First-principles data

ThB2C (Pmma); r2SCAN meta-GGA; phonon-limited resistivity at 300 K along the best direction in r2SCAN: 12.64 μΩ cm; ratio of the highest to the lowest resistivity by direction in r2SCAN: 1.65; phonon-limited resistivity at 77 K by Ziman's formula in r2SCAN: 1.24 μΩ cm; rise of the phonon-limited resistivity with temperature at 300 K in r2SCAN: 0.493 % per K; Drude lifetime of the electrons at 300 K in r2SCAN: 21.6 fs; plasma energy in r2SCAN: 3.75 eV